Computed values

With LAK on r2SCAN geometries, we obtain for an H atom (neighbours Zn at 1.67 Å (which has 3 O), In at 2.14 Å (5 O); nearest O at 2.39 and 2.71 Å) at an O vacancy holding one H (charge 0; as H on metal; the missing O was bonded to 3 In and 1 Zn; nearest metals In at 1.9 Å, Ga at 1.9 Å, In at 2.5 Å, In at 3.0 Å and Zn at 3.0 Å) in amorphous 4:1:1 indium-gallium-zinc oxide (remark: not checked against measurements; a learned potential made the glass; the structure isn't a minimum in HSE06; it may ionize in a larger cell; this form is never the stable one in HSE06) an isotropic ¹H hyperfine coupling of 89 MHz, a principal ¹H hyperfine value (smallest in size) of 86.0 MHz, a principal ¹H hyperfine value (middle in size) of 87.0 MHz and a principal ¹H hyperfine value (largest in size) of 94.0 MHz.
With HSE06 on r2SCAN geometries, we obtain for an H atom (neighbours Zn at 1.65 Å (which has 3 O), Zn at 1.95 Å (5 O); nearest O at 2.69 and 2.78 Å) at an O vacancy holding one H (charge 0; as H on metal; the missing O was bonded to 1 In, 1 Ga and 1 Zn; nearest metals Ga at 2.0 Å, In at 2.0 Å, Zn at 2.1 Å, Zn at 2.8 Å and Ga at 3.0 Å) in amorphous InGaZnO4 (cooled at 3 K/ps) (remark: not checked against measurements; a learned potential made the glass; it may ionize in a larger cell; this form is never the stable one in HSE06) an isotropic ¹H hyperfine coupling of 135 MHz, a principal ¹H hyperfine value (smallest in size) of 132 MHz, a principal ¹H hyperfine value (middle in size) of 132 MHz and a principal ¹H hyperfine value (largest in size) of 141 MHz.
Calculations on an H atom (neighbours Zn at 1.74 Å (which has 4 O), In at 1.87 Å (5 O), In at 2.37 Å (5 O); nearest O at 2.60 and 2.63 Å) at an O vacancy holding one H (charge 0; as H on metal; the missing O was bonded to 2 In, 1 Ga and 1 Zn; nearest metals Zn at 1.9 Å, Ga at 2.0 Å, In at 2.1 Å, In at 2.2 Å and Ga at 3.7 Å) in amorphous 3:1:2 indium-gallium-zinc oxide with LAK on r2SCAN geometries (remark: not checked against measurements; a learned potential made the glass; it may ionize in a larger cell; this form is never the stable one in HSE06) yield an isotropic ¹H hyperfine coupling of 56.1 MHz, a principal ¹H hyperfine value (smallest in size) of 49.7 MHz, a principal ¹H hyperfine value (middle in size) of 51.5 MHz and a principal ¹H hyperfine value (largest in size) of 67.0 MHz.
With LAK on r2SCAN geometries, we obtain for an H atom (neighbours Zn at 1.75 Å (which has 4 O); nearest O at 2.31 and 2.40 Å) with the most spin in its sphere at interstitial H (charge 0; as H on metal; nearest metals Zn at 1.7 Å, Ga at 2.8 Å, Ga at 2.8 Å, Zn at 3.0 Å and Zn at 3.1 Å) in amorphous In-Ga-Zn oxide (In:Ga:Zn = 1:3:2) (remark: a learned potential made the glass; the structure isn't a minimum in HSE06; this form is never the stable one in HSE06) an isotropic ¹H hyperfine coupling of 1030 MHz, a principal ¹H hyperfine value (smallest in size) of 1028 MHz, a principal ¹H hyperfine value (middle in size) of 1028 MHz and a principal ¹H hyperfine value (largest in size) of 1032 MHz.
Calculations on an H atom (neighbours Zn at 1.64 Å (which has 3 O), Zn at 1.73 Å (3 O); nearest O at 2.65 and 2.77 Å) at an O vacancy holding one H (charge 0; as H on metal; the missing O was bonded to 1 In and 3 Zn; nearest metals Zn at 2.0 Å, Zn at 2.2 Å, Zn at 2.3 Å, In at 2.4 Å and Zn at 2.7 Å) in amorphous In-Zn-O with In:Zn = 1:2 with r2SCAN (remark: not checked against measurements; a learned potential made the glass; it may ionize in a larger cell; this form is never the stable one in HSE06) yield an isotropic ¹H hyperfine coupling of 30.7 MHz, a principal ¹H hyperfine value (smallest in size) of 27.3 MHz, a principal ¹H hyperfine value (middle in size) of 27.7 MHz and a principal ¹H hyperfine value (largest in size) of 37.0 MHz.
With r2SCAN, we obtain for an H atom (neighbours Ga at 1.54 Å (which has 3 O); nearest O at 2.74 and 2.80 Å) at an O vacancy holding one H (charge 0; as H on metal; the missing O was bonded to 2 Ga and 1 Zn; nearest metals Ga at 1.8 Å, Ga at 2.1 Å, Zn at 2.4 Å, Ga at 3.6 Å and Ga at 3.6 Å) in amorphous Ga-Zn-O with Ga:Zn = 2:1 (remark: not checked against measurements; a learned potential made the glass; it may ionize in a larger cell; this form is never the stable one in HSE06) an isotropic ¹H hyperfine coupling of 49.4 MHz, a principal ¹H hyperfine value (smallest in size) of 44.2 MHz, a principal ¹H hyperfine value (middle in size) of 45.6 MHz and a principal ¹H hyperfine value (largest in size) of 58.4 MHz.
Calculations on an H atom (neighbours Zn at 1.82 Å (which has 3 O), Zn at 1.98 Å (4 O); nearest O at 2.49 and 2.70 Å) with the most spin in its sphere at an O vacancy holding two H (charge +1; as two H on metals; the missing O was bonded to 1 In and 3 Zn; nearest metals Zn at 2.0 Å, Zn at 2.1 Å, In at 2.2 Å, Zn at 2.8 Å and Zn at 3.3 Å) in amorphous In-Ga-Zn oxide (In:Ga:Zn = 3:1:1) with HSE06 on r2SCAN geometries (remark: a learned potential made the glass; the structure isn't a minimum in HSE06; this form is never the stable one in HSE06) yield an isotropic ¹H hyperfine coupling of 771 MHz, a principal ¹H hyperfine value (smallest in size) of 769 MHz, a principal ¹H hyperfine value (middle in size) of 771 MHz and a principal ¹H hyperfine value (largest in size) of 774 MHz.
Calculations on an H atom (neighbours Ga at 1.54 Å (which has 3 O); nearest O at 2.24 and 2.62 Å) at an O vacancy holding one H (charge 0; as H on metal; the missing O was bonded to 2 Ga and 1 Zn; nearest metals Zn at 2.1 Å, In at 2.1 Å, In at 2.5 Å, Ga at 3.2 Å and Ga at 3.6 Å) in amorphous In-Ga-Zn oxide (In:Ga:Zn = 2:3:1) with HSE06 on r2SCAN geometries (remark: not checked against measurements; a learned potential made the glass; this form is never the stable one in HSE06) yield an isotropic ¹H hyperfine coupling of 5.1 MHz, a principal ¹H hyperfine value (smallest in size) of 3.6 MHz, a principal ¹H hyperfine value (middle in size) of 3.9 MHz and a principal ¹H hyperfine value (largest in size) of 7.9 MHz.
With r2SCAN, we obtain for an H atom (neighbours Ga at 1.56 Å (which has 2 O); nearest O at 2.41 and 2.59 Å) at an O vacancy holding one H (charge 0; as H on metal; the missing O was bonded to 3 Ga; nearest metals Ga at 1.1 Å, Ga at 1.8 Å, Ga at 3.0 Å, Ga at 3.5 Å and Ga at 3.7 Å) in amorphous-phase Ga2O3 (remark: not checked against measurements; a learned potential made the glass; this form is never the stable one in HSE06) an isotropic ¹H hyperfine coupling of 319 MHz, a principal ¹H hyperfine value (smallest in size) of 316 MHz, a principal ¹H hyperfine value (middle in size) of 319 MHz and a principal ¹H hyperfine value (largest in size) of 321 MHz.
Calculations on an H atom (neighbours Zn at 1.72 Å (which has 4 O), Zn at 2.02 Å (4 O), Zn at 2.02 Å (4 O); nearest O at 2.13 and 2.39 Å) with the most spin in its sphere at interstitial H (charge 0; as H on metal; nearest metals Zn at 1.7 Å, Zn at 2.0 Å, Zn at 2.0 Å, Zn at 2.7 Å and Zn at 3.1 Å) in amorphous In-Zn-O with In:Zn = 1:3 with LAK on r2SCAN geometries (remark: a learned potential made the glass; the structure isn't a minimum in HSE06; this form is never the stable one in HSE06) yield an isotropic ¹H hyperfine coupling of 706 MHz, a principal ¹H hyperfine value (smallest in size) of 703 MHz, a principal ¹H hyperfine value (middle in size) of 707 MHz and a principal ¹H hyperfine value (largest in size) of 708 MHz.
Calculations on an H atom (neighbours Zn at 1.68 Å (which has 4 O), In at 1.82 Å (5 O); nearest O at 2.45 and 2.65 Å) at an O vacancy holding one H (charge 0; as H on metal; the missing O was bonded to 1 In, 1 Ga and 1 Zn; nearest metals In at 2.0 Å, Zn at 2.1 Å, Ga at 2.5 Å, Ga at 3.2 Å and Zn at 3.5 Å) in amorphous In-Ga-Zn oxide (In:Ga:Zn = 1:2:1) with r2SCAN (remark: not checked against measurements; a learned potential made the glass; this form is never the stable one in HSE06) yield an isotropic ¹H hyperfine coupling of 7.3 MHz, a principal ¹H hyperfine value (smallest in size) of 6.0 MHz, a principal ¹H hyperfine value (middle in size) of 6.7 MHz and a principal ¹H hyperfine value (largest in size) of 9.2 MHz.
Calculations on an H atom (neighbours Ga at 1.74 Å (which has 4 O), In at 1.89 Å (4 O); nearest O at 2.45 and 2.48 Å; H at 2.11 Å) at an O vacancy holding two H (charge +1; as two H on metals; the missing O was bonded to 1 In, 1 Ga and 2 Zn; nearest metals In at 1.8 Å, Zn at 2.2 Å, Zn at 2.2 Å, Ga at 2.3 Å and Zn at 3.5 Å) in amorphous 2:1:1 indium-gallium-zinc oxide with LAK on r2SCAN geometries (remark: a learned potential made the glass; the structure isn't a minimum in HSE06; this form is never the stable one in HSE06) yield an isotropic ¹H hyperfine coupling of 371 MHz, a principal ¹H hyperfine value (smallest in size) of 368 MHz, a principal ¹H hyperfine value (middle in size) of 371 MHz and a principal ¹H hyperfine value (largest in size) of 374 MHz.
With HSE06 on r2SCAN geometries, we obtain for an H atom (neighbours Ga at 1.61 Å (which has 4 O), Zn at 1.81 Å (4 O); nearest O at 2.32 and 2.48 Å) at an O vacancy holding one H (charge 0; as H on metal; the missing O was bonded to 1 Ga and 3 Zn; nearest metals Zn at 1.5 Å, Ga at 2.1 Å, Zn at 2.6 Å, Zn at 3.1 Å and Ga at 3.2 Å) in amorphous In-Ga-Zn oxide (In:Ga:Zn = 1:3:6) (remark: not checked against measurements; a learned potential made the glass; this form is never the stable one in HSE06) an isotropic ¹H hyperfine coupling of 7.3 MHz, a principal ¹H hyperfine value (smallest in size) of 6.0 MHz, a principal ¹H hyperfine value (middle in size) of 6.5 MHz and a principal ¹H hyperfine value (largest in size) of 9.5 MHz.
With LAK on r2SCAN geometries, we obtain for an H that isn't a hydroxyl's at interstitial H (charge 0; with a neutral H atom or a hole on O) in amorphous In-Zn-O with In:Zn = 2:1 (remark: a learned potential made the glass; such forms are almost never the stable ones; most sites ionize in HSE06) an isotropic ¹H hyperfine coupling (mean over 4 sites) of 823 MHz, an isotropic ¹H hyperfine coupling (lowest of 4 sites) of 745 MHz, an isotropic ¹H hyperfine coupling (highest of 4 sites) of 957 MHz and a scatter (1σ) of the isotropic ¹H hyperfine coupling (over 4 sites) of 94 MHz.
Calculations on an H atom (neighbours Ga at 1.55 Å (which has 3 O); nearest O at 2.81 and 2.82 Å) at an O vacancy holding two H (charge +1; as two H on metals; the missing O was bonded to 1 In and 2 Ga; nearest metals Ga at 1.8 Å, In at 2.4 Å, In at 3.1 Å, Ga at 3.3 Å and Ga at 3.4 Å) in amorphous In-Ga oxide (In:Ga = 1:2) with LAK on r2SCAN geometries (remark: a learned potential made the glass; this form is never the stable one in HSE06) yield an isotropic ¹H hyperfine coupling of 21.9 MHz, a principal ¹H hyperfine value (smallest in size) of 19.7 MHz, a principal ¹H hyperfine value (middle in size) of 20.2 MHz and a principal ¹H hyperfine value (largest in size) of 25.7 MHz.
With LAK on r2SCAN geometries, we obtain for an H atom (neighbours Zn at 1.66 Å (which has 3 O), Zn at 1.70 Å (3 O); nearest O at 2.62 and 2.67 Å) at an O vacancy holding one H (charge 0; as H on metal; the missing O was bonded to 4 Zn; nearest metals Zn at 1.7 Å, Zn at 2.0 Å, Zn at 2.3 Å, Zn at 2.7 Å and Zn at 3.2 Å) in amorphous Ga-Zn-O with Ga:Zn = 1:2 (remark: not checked against measurements; a learned potential made the glass; it may ionize in a larger cell; this form is never the stable one in HSE06) an isotropic ¹H hyperfine coupling of 4.8 MHz, a principal ¹H hyperfine value (smallest in size) of 3.7 MHz, a principal ¹H hyperfine value (middle in size) of 3.8 MHz and a principal ¹H hyperfine value (largest in size) of 6.9 MHz.
With HSE06 on r2SCAN geometries, we obtain for an H atom (neighbours Zn at 1.72 Å (which has 5 O), Zn at 1.81 Å (4 O); nearest O at 2.49 and 2.53 Å) with the most spin in its sphere at interstitial H (charge 0; as H on metal; nearest metals Zn at 1.7 Å, Zn at 1.8 Å, Ga at 3.2 Å, Ga at 3.3 Å and Ga at 3.3 Å) in amorphous Ga-Zn-O with Ga:Zn = 1:1 (remark: a learned potential made the glass; the structure isn't a minimum in HSE06; this form is never the stable one in HSE06) an isotropic ¹H hyperfine coupling of 864 MHz, a principal ¹H hyperfine value (smallest in size) of 860 MHz, a principal ¹H hyperfine value (middle in size) of 863 MHz and a principal ¹H hyperfine value (largest in size) of 868 MHz.
With HSE06 on r2SCAN geometries, we obtain for an H atom (neighbours Ga at 1.59 Å (which has 3 O); nearest O at 2.50 and 2.60 Å) at an O vacancy holding one H (charge 0; as H on metal; the missing O was bonded to 1 In, 1 Ga and 2 Zn; nearest metals In at 1.7 Å, In at 2.2 Å, In at 2.3 Å, Zn at 2.9 Å and Ga at 3.4 Å) in amorphous In-Ga-Zn oxide (In:Ga:Zn = 4:2:3) (remark: not checked against measurements; a learned potential made the glass; this form is never the stable one in HSE06) an isotropic ¹H hyperfine coupling of 6.1 MHz, a principal ¹H hyperfine value (smallest in size) of 4.8 MHz, a principal ¹H hyperfine value (middle in size) of 5.3 MHz and a principal ¹H hyperfine value (largest in size) of 8.0 MHz.
Calculations on an H atom (neighbours Zn at 1.75 Å (which has 3 O), In at 2.11 Å (5 O), Zn at 2.20 Å (4 O); nearest O at 2.74 and 2.93 Å) at an O vacancy holding one H (charge 0; as H on metal; the missing O was bonded to 1 In and 3 Zn; nearest metals Zn at 1.9 Å, Zn at 2.2 Å, In at 2.2 Å, Zn at 2.4 Å and Zn at 3.2 Å) in amorphous 2:1:3 indium-gallium-zinc oxide with HSE06 on r2SCAN geometries (remark: not checked against measurements; a learned potential made the glass; it may ionize in a larger cell; this form is never the stable one in HSE06) yield an isotropic ¹H hyperfine coupling of 11.9 MHz, a principal ¹H hyperfine value (smallest in size) of 10.6 MHz, a principal ¹H hyperfine value (middle in size) of 10.7 MHz and a principal ¹H hyperfine value (largest in size) of 14.5 MHz.
Calculations on an H atom (neighbours Zn at 1.70 Å (which has 5 O), In at 2.07 Å (4 O), In at 2.43 Å (5 O); nearest O at 2.40 and 2.41 Å) with the most spin in its sphere at interstitial H (charge 0; as H on metal; nearest metals Zn at 1.7 Å, In at 2.1 Å, In at 2.4 Å, In at 3.0 Å and In at 3.3 Å) in amorphous In-Zn-O with In:Zn = 1:1 with r2SCAN (remark: a learned potential made the glass; the structure isn't a minimum in HSE06; this form is never the stable one in HSE06) yield an isotropic ¹H hyperfine coupling of 616 MHz, a principal ¹H hyperfine value (smallest in size) of 613 MHz, a principal ¹H hyperfine value (middle in size) of 616 MHz and a principal ¹H hyperfine value (largest in size) of 619 MHz.
With LAK on r2SCAN geometries, we obtain for an H atom (neighbours Zn at 1.60 Å (which has 3 O), Zn at 1.69 Å (4 O); nearest O at 2.27 and 2.57 Å) at an O vacancy holding one H (charge 0; as H on metal; the missing O was bonded to 2 In and 2 Zn; nearest metals In at 1.8 Å, In at 2.0 Å, In at 2.5 Å, Zn at 2.5 Å and Zn at 2.8 Å) in amorphous 5:1:6 indium-gallium-zinc oxide (remark: not checked against measurements; a learned potential made the glass; it may ionize in a larger cell; this form is never the stable one in HSE06) an isotropic ¹H hyperfine coupling of 62.7 MHz, a principal ¹H hyperfine value (smallest in size) of 61.1 MHz, a principal ¹H hyperfine value (middle in size) of 61.3 MHz and a principal ¹H hyperfine value (largest in size) of 65.7 MHz.
Calculations on an H atom (neighbours Ga at 1.75 Å (which has 4 O), Ga at 2.03 Å (3 O), Ga at 2.19 Å (3 O); nearest O at 2.33 and 2.64 Å) at an O vacancy holding one H (charge 0; as H on metal; the missing O was bonded to 3 Ga; nearest metals Ga at 1.3 Å, Ga at 1.7 Å, Ga at 2.8 Å, Ga at 3.3 Å and Ga at 3.5 Å) in amorphous Ga-Zn-O with Ga:Zn = 5:1 with LAK on r2SCAN geometries (remark: not checked against measurements; a learned potential made the glass; this form is never the stable one in HSE06) yield an isotropic ¹H hyperfine coupling of 151 MHz, a principal ¹H hyperfine value (smallest in size) of 139 MHz, a principal ¹H hyperfine value (middle in size) of 140 MHz and a principal ¹H hyperfine value (largest in size) of 173 MHz.
Calculations on an H atom (no metal; nearest O at 2.12 and 2.59 Å) with the most spin in its sphere at interstitial H (charge 0; as unbonded H; nearest metals Ga at 2.2 Å, Ga at 2.9 Å, Ga at 3.0 Å, Ga at 3.1 Å and Ga at 3.1 Å) in amorphous In-Ga-O with In:Ga = 1:5 with HSE06 on r2SCAN geometries (remark: a learned potential made the glass; this form is never the stable one in HSE06) yield an isotropic ¹H hyperfine coupling of 1264 MHz, a principal ¹H hyperfine value (smallest in size) of 1259 MHz, a principal ¹H hyperfine value (middle in size) of 1264 MHz and a principal ¹H hyperfine value (largest in size) of 1269 MHz.
Calculations on an H atom (neighbours Ga at 1.58 Å (which has 3 O), In at 2.29 Å (5 O); nearest O at 2.75 and 2.84 Å) at an O vacancy holding one H (charge 0; as H on metal; the missing O was bonded to 2 In and 1 Ga; nearest metals Ga at 1.8 Å, In at 2.3 Å, In at 2.6 Å, In at 3.7 Å and In at 3.7 Å) in amorphous In-Ga-O with In:Ga = 1:1 with r2SCAN (remark: not checked against measurements; a learned potential made the glass; it may ionize in a larger cell; this form is never the stable one in HSE06) yield an isotropic ¹H hyperfine coupling of 16.9 MHz, a principal ¹H hyperfine value (smallest in size) of 12.6 MHz, a principal ¹H hyperfine value (middle in size) of 12.8 MHz and a principal ¹H hyperfine value (largest in size) of 25.4 MHz.